Computed values

Calculations on the reaction Ru(dmbd)(CO)3* → Ru(CO)3* + dmbd* on Al-terminated RuAl(100) precovered with 6.2 CH3 per nm² (1.61 nm² cell, dmbd: 2,3-dimethylbutadiene) with RPBE//rev-vdW-DF2 (remark: a lower path may have been missed; DFT didn't follow the whole path; the reactant is unbound in this method, so this means little) yield an activation barrier relative to the adsorbed reactant of 2.43 eV.

With rev-vdW-DF2, we obtain for SiI3OCH(CH3)2* dissociation to SiI2OCH(CH3)2* and I* on C54-phase TiSi2(131) with mixed Si/Ti termination (indexed with a < b < c) (remark: this method missed its lab check; an adsorbate has partly split; it probably has a faster way to split) an activation barrier relative to the adsorbed reactant of 0.02 eV.

With rev-vdW-DF2, we obtain for the reaction Si2H6* → 2 SiH3* on Si-terminated PtSi(011) (axes b < a < c) precovered with 3.8 CH3 per nm² (in-plane cell area 1.58 nm²) (remark: this method missed its lab check on clean surfaces' barriers) an activation barrier relative to the adsorbed reactant of 0.66 eV, a reverse barrier referenced to the products adsorbed separately of 2.07 eV, a transition-state energy relative to the gas-phase reactant of 0.23 eV and a ΔE_TS relative to the clean surface (gas-phase reference for both) of 0.03 eV.

Calculations on the reaction Al(C2H5)2(EtCp)* → Al(C2H5)2* + (EtCp)* on Al/Ir-terminated IrAl(110) with rev-vdW-DF2 (remark: this method missed its lab check; an adsorbate's ring lies on the surface, and has nearly left its metal) yield an activation barrier relative to the adsorbed reactant of 0.70 eV.

Calculations on Mo(CH2CHCHCH2)2(CH2CHCHCH)* dissociation into Mo(CH2CHCHCH2)2* and CH2CHCHCH* on Mo(110) with optB88-vdW//rev-vdW-DF2 (remark: the same calculation in rev-vdW-DF2 missed its lab check) yield an activation barrier relative to the adsorbed reactant of 1.99 eV.

Calculations on the reaction Al(CH3)3Cl* → Al(CH3)3* + Cl* on Ru(0001) with optB88-vdW//rev-vdW-DF2 (remark: the same calculation in rev-vdW-DF2 missed its lab check; a bond is so stretched that an adsorbate may be little more than its pieces; only an estimate, as no saddle converged; the top lies below the separated reactants or products) yield an activation barrier relative to the adsorbed reactant of 0.22 eV.

With RPBE//rev-vdW-DF2, we obtain for the reaction CC(O)CC(CF3)O* → CCCC(CF3)O* + O* on Al/Cu-terminated θ-CuAl2(101) (remark: the surface itself rearranges) an activation barrier relative to the adsorbed reactant of 0.90 eV.

With RPBE//rev-vdW-DF2, we obtain for RhCl(CO)2* dissociation into RhCl(CO)* and CO* on Rh(100) (remark: it probably has a faster way to split) an activation barrier relative to the adsorbed reactant of 0.04 eV and a transition-state energy relative to the gas-phase reactant of -2.40 eV.

With optB88-vdW//rev-vdW-DF2, we obtain for the reaction Al(acac)Cl* → Al(acac)* + Cl* on Al-terminated NiAl(100) (acac: acetylacetonate) (remark: the same calculation in rev-vdW-DF2 missed its lab check; an earlier saddle may be higher) an activation barrier relative to the adsorbed reactant of 0.67 eV.

With RPBE//rev-vdW-DF2, we obtain for Si3H8* → SiH3SiHSiH3* + H* on Co/Si-terminated CoSi(100) with 3.2 Me-amd per nm² (1.56 nm² cell, Me-amd: N,N'-dimethylacetamidinate) (remark: it may split as it lands; the layer has a lower arrangement that the search missed; the barrier may be far too high, as the path may not begin at the reactant's lowest pose; the reactant is unbound in this method, so this means little) an activation barrier relative to the adsorbed reactant of 2.51 eV.

With optB88-vdW//rev-vdW-DF2, we obtain for the reaction Si2H6* → 2 SiH3* on Ir(111) precovered with 2.5 Me-amd per nm² (1.61 nm² cell, Me-amd: N,N'-dimethylacetamidinate) (remark: the same calculation in rev-vdW-DF2 missed its lab check on clean surfaces' barriers; it may split as it lands; the path may rise further; only an estimate, as no saddle converged) an activation barrier relative to the adsorbed reactant of 0.64 eV.

With rev-vdW-DF2, we obtain for the decomposition of adsorbed Al(N(CH3)2)Cl2 to surface-bound Al(N(CH3)2)Cl and one Cl adatom on the Al-terminated (10-11) surface of Ni2Al3 (remark: this method missed its lab check) an activation barrier relative to the adsorbed reactant of 0.35 eV and a transition-state energy relative to the gas-phase reactant of -2.54 eV.

With rev-vdW-DF2, we obtain for the reaction CH3* → CH2* + H* on Si-terminated CoSi2(111) precovered with 5.4 CH3 per nm² (in-plane cell area 1.12 nm²) (remark: this method missed its lab check on clean surfaces' barriers; the surface itself rearranges; the layer rearranges into a lower form than its reference; counts from the reactant's rearranged layer) an activation barrier relative to the adsorbed reactant of 1.07 eV.

With r2SCAN+rVV10//rev-vdW-DF2, we obtain for the reaction AlI3* → AlI2* + I* on Al-terminated γ-TiAl(110) precovered with 4.4 N(CH3)2 per nm² (in-plane cell area 1.37 nm²) (remark: the same calculation in rev-vdW-DF2 missed its lab check on clean surfaces' barriers; the surface itself rearranges; the layer rearranges into a higher form than its reference, and a lower one may exist; the saddle has no imaginary mode on a rigid slab; the slab's lower magnetic state isn't used) an activation barrier relative to the adsorbed reactant of 1.02 eV.

With rev-vdW-DF2, we obtain for the reaction OH* → H* + O* on Al/Cu-terminated η2-CuAl(001) (axes b < c < a) (remark: this method missed its lab check) an activation barrier relative to the adsorbed reactant of 0.95 eV.

With r2SCAN+rVV10//rev-vdW-DF2, we obtain for H loss from Si3H8* to give SiH3SiH2SiH2* and H* on the Si-terminated (112) facet of tetragonal-phase WSi2 already carrying 12.9 O adatoms per nm² (in-plane cell area 1.24 nm²) (remark: the same calculation in rev-vdW-DF2 missed its lab check on clean surfaces' barriers; the surface itself rearranges; it may split as it lands; may include a further rebuilding of the surface) an activation barrier relative to the adsorbed reactant of 1.17 eV.

With RPBE//rev-vdW-DF2, we obtain for the decomposition of adsorbed CH3CH2CHC to adsorbed CH3CHCHC and adsorbed H on the silicon-terminated (10-11) face of hexagonal MoSi2 an activation barrier relative to the adsorbed reactant of 1.56 eV.

Calculations on the reaction Hf(NH2)CpCl2* → Hf(NH2)CpCl* + Cl* on Hf/N-terminated HfN(100) with optB88-vdW//rev-vdW-DF2 (remark: the same calculation in rev-vdW-DF2 missed its lab check) yield an activation barrier relative to the adsorbed reactant of 0.29 eV.

Calculations on the reaction Zr(MeCp)(CH3)* → Zr(MeCp)* + CH3* on Si-terminated ZrSi2(021) (axes c < a < b) with optB88-vdW//rev-vdW-DF2 (remark: the same calculation in rev-vdW-DF2 missed its lab check) yield an activation barrier relative to the adsorbed reactant of 0.19 eV.

With rev-vdW-DF2, we obtain for the reaction Ni(acac)2* → Ni(CH3C(O)CHC(CH2)O)(acac)* + H* on Ni/Si-terminated NiSi(111) precovered with 2.6 H per nm² (1.54 nm² cell, acac: acetylacetonate) (remark: this method missed its lab check on clean surfaces' barriers) an activation barrier relative to the adsorbed reactant of 1.27 eV.

With RPBE//rev-vdW-DF2, we obtain for the reaction HfF* → Hf* + F* on Si-terminated HfSi(210) (axes b < c < a) an activation barrier relative to the adsorbed reactant of 1.61 eV.

Calculations on Al(CH3CH(CH2)CH3)3* → Al(CH3CH(CH2)CH3)2* + CH3CH(CH2)CH3* on the mixed Al/Sc-terminated (111) surface of Al3Sc with 6.9 Cl/nm² preadsorbed (in-plane cell area 2.03 nm²) with optB88-vdW//rev-vdW-DF2 (remark: the same calculation in rev-vdW-DF2 missed its lab check on clean surfaces' barriers; the layer rearranges into a higher form than its reference, and a lower one may exist) yield an activation barrier relative to the adsorbed reactant of 0.82 eV.

Calculations on the reaction CO* → C* + O* on Si-terminated NbSi2(10-12) precovered with 11.7 O per nm² (in-plane cell area 1.53 nm²) with rev-vdW-DF2 (remark: this method missed its lab check on clean surfaces' barriers; the surface itself rearranges; the layer rearranges into a higher form than its reference, and a lower one may exist; the layer has a lower arrangement that the search missed; may include a further rebuilding of the surface) yield an activation barrier relative to the adsorbed reactant of 0.34 eV.

Calculations on the reaction Rh(CH2CHCH2)(CO)2* → Rh(CH2CCH2)(CO)2* + H* on Si-terminated MnP-type RhSi(011) (axes b < a < c) precovered with 20.2 Rh per nm² (1.58 nm² cell) with optB88-vdW//rev-vdW-DF2 (remark: the same calculation in rev-vdW-DF2 missed its lab check on clean surfaces' barriers; an adsorbed state may be short-lived; it may split as it lands; the surface itself rearranges) yield an activation barrier relative to the adsorbed reactant of 0.91 eV.

Calculations on Ti(C6H6)2* → Ti(C6H6)* + C6H6* on N/Ti-terminated TiN(100) with RPBE//rev-vdW-DF2 (remark: the path may rise further; only an estimate, as no saddle converged; the reactant is unbound in this method, so this means little) yield an activation barrier relative to the adsorbed reactant of 1.82 eV.

Calculations on surface decomposition of CH3CHCH* to CH3CCH* + H* on the Si termination of Mo5Si3(110) with r2SCAN+rVV10//rev-vdW-DF2 (remark: the same calculation in rev-vdW-DF2 missed its lab check) yield an activation barrier relative to the adsorbed reactant of 0.63 eV.

With optB88-vdW//rev-vdW-DF2, we obtain for the reaction SiH3CH3* → CH3* + SiH3* on Si-terminated Mo3Si(110) precovered with 7.4 CH3 per nm² (in-plane cell area 1.35 nm²) (remark: the same calculation in rev-vdW-DF2 missed its lab check on clean surfaces' barriers; the layer rearranges into a higher form than its reference, and a lower one may exist; the layer has a lower arrangement that the search missed) an activation barrier relative to the adsorbed reactant of 0.89 eV.